First-principles data

PET-OMAD-S+D3(BJ) (machine-learned potential) gives AlVSe<sub>4</sub> in #82 ((001) biaxial strain, ε = +2.4%) an energy relative to the unstrained structure of 2.749 meV atom⁻¹ and a mean biaxial stress (tension positive) of 0.744 GPa.
SevenNet-l3i5 (machine-learned potential) predicts that InScAl<sub>2</sub>N<sub>4</sub> in #156 ((10-10) biaxial strain, ε = +1%) has an energy relative to the unstrained structure of 2.141 meV atom⁻¹ and a mean biaxial stress (tension positive) of 2.639 GPa.
PBEsol gives a sheet of WS<sub>2</sub> (tungsten disulfide) (+1% in-plane biaxial strain) an energy relative to the unstrained structure of 2.712 meV atom⁻¹ and a mean in-plane stress (σ<sub>xx</sub> + σ<sub>yy</sub>)/2 (negative in compression) of 1.583 N/m.
PET-OMat-S (machine-learned potential) predicts that W<sub>2</sub>NiCuAl<sub>4</sub> in #123 (+1.6% biaxial (001) strain at constant perpendicular cell length) has an energy relative to the unstrained structure of 8.116 meV atom⁻¹ and a mean biaxial stress (tension positive) of 5.898 GPa.
r2SCAN predicts that half-Heusler HfNiSn in F-43m (-4.5% uniaxial strain along [111]) has an energy relative to the unstrained structure of 26.05 meV atom⁻¹ and an axial stress under uniaxial loading (tensile positive) of -9.978 GPa.
r2SCAN+rVV10 gives Pb<sub>2</sub>MgS<sub>2</sub>Se in #164 ((0001) biaxial strain, ε = +3%) an energy relative to the unstrained structure of 11.96 meV atom⁻¹ and a mean biaxial stress (tension positive) of 2.612 GPa.
PET-OMAD-S (machine-learned potential) gives TiNb<sub>2</sub>N<sub>3</sub> in #123 (+1.12% [110]/[001] shear strain) an energy relative to the unstrained structure of 0.470 meV atom⁻¹ and a σ<sub>shear</sub> of 1.254 GPa.
PET-OMat-S+D3(BJ) (machine-learned potential) predicts that AlAsS<sub>2</sub>Se<sub>2</sub> in #81 (+2% strain applied along the [110] axis) has an energy relative to the unstrained structure of 0.230 meV atom⁻¹ and an axial stress under uniaxial loading (tensile positive) of 0.152 GPa.
PBE gives Ti<sub>2</sub>PtPdSi<sub>2</sub> in #31 (-1.2% strain applied along the [001] axis) an energy relative to the unstrained structure of 1.850 meV atom⁻¹ and an axial stress under uniaxial loading (tensile positive) of -3.247 GPa.
MACE-MPA-0+D3(BJ) (machine-learned potential) predicts that CdCl2 in R-3m (+2% biaxial strain in the (0001) plane) has an energy relative to the unstrained structure of 3.744 meV atom⁻¹ and a mean biaxial stress (tension positive) of 1.174 GPa.
PBE predicts that cubic Ba2BiTaO6 in Fm-3m (+2% uniaxial strain along [001], other dimensions held) has an energy relative to the unstrained structure of 4.311 meV atom⁻¹ and an axial stress under uniaxial loading (tensile positive) of 4.440 GPa.
GFN1-xTB (tight binding) predicts that Ga<sub>3</sub>AlN<sub>4</sub> in #156 (-1.5% strain applied along the [0001] axis) has an energy relative to the unstrained structure of 1.590 meV atom⁻¹ and an axial stress under uniaxial loading (tensile positive) of -2.658 GPa.
rigid-ion Morse (force field) predicts that ZrTiO4 in I-4m2 (-1% biaxial strain in the (001) plane) has an energy relative to the unstrained structure of 3.338 meV atom⁻¹ and a mean biaxial stress (tension positive) of -4.164 GPa.
PBEsol gives a sheet of HfSeTe (+4.8% in-plane biaxial strain) an energy relative to the unstrained structure of 35.08 meV atom⁻¹ and a mean in-plane stress (σ<sub>xx</sub> + σ<sub>yy</sub>)/2 (negative in compression) of 2.690 N/m.
PBE predicts that MgZnO<sub>2</sub> in #160 ((0001) biaxial strain, ε = +0.8%) has an energy relative to the unstrained structure of 1.066 meV atom⁻¹ and a mean biaxial stress (tension positive) of 1.932 GPa.
BKS (force field) predicts that SiO2 in C2221 (+2% biaxial strain in the (001) plane, other dimensions held) has an energy relative to the unstrained structure of 2.909 meV atom⁻¹ and a mean biaxial stress (tension positive) of 1.899 GPa.
GFN1-xTB (tight binding) gives GaAl<sub>2</sub>P<sub>3</sub> in #21 ((010) biaxial strain, ε = -3%) an energy relative to the unstrained structure of 13.53 meV atom⁻¹ and a mean biaxial stress (tension positive) of -3.482 GPa.
r2SCAN+D3(BJ) gives inverse perovskite Ba<sub>3</sub>PbO ((001) biaxial strain, ε = -2.4%) an energy relative to the unstrained structure of 11.36 meV atom⁻¹ and a mean biaxial stress (tension positive) of -2.325 GPa.
LDA gives BN (boron nitride) in #194 ((0001) biaxial strain, ε = -1%) an energy relative to the unstrained structure of 7.008 meV atom⁻¹ and a mean biaxial stress (tension positive) of -12.09 GPa.
MEAM (force field) predicts that beta-NiMn (+1.5% [001]/[110] shear strain) has an energy relative to the unstrained structure of 0.751 meV atom⁻¹ and a σ<sub>shear</sub> of 1.373 GPa.
PET-MAD-S 1.6 (machine-learned potential) predicts that SrHfO<sub>3</sub> (strontium hafnate) in #74 ((001) biaxial strain, ε = -1.5%) has an energy relative to the unstrained structure of 5.945 meV atom⁻¹ and a mean biaxial stress (tension positive) of -4.748 GPa.
PW91 predicts that orthorhombic InS in Pnnm (-2.25% biaxial strain in the (001) plane) (remark: doubtful: it includes the strain energy of another functional's geometry) has an energy relative to the unstrained structure of 25.36 meV atom⁻¹.
PET-MAD-S 1.6 (machine-learned potential) gives a sheet of TaSe<sub>2</sub> (tantalum diselenide) (uniaxial ε = -1.5% along the shortest lattice translation) an energy relative to the unstrained structure of 1.837 meV atom⁻¹ and a uniaxial stress (tension positive) of -1.085 N/m.
GFN1-xTB (tight binding) gives Ga<sub>3</sub>AlIn<sub>2</sub>N<sub>6</sub> in #157 (+1.5% strain applied along the [1-100] axis) an energy relative to the unstrained structure of 1.170 meV atom⁻¹ and an axial stress under uniaxial loading (tensile positive) of 1.750 GPa.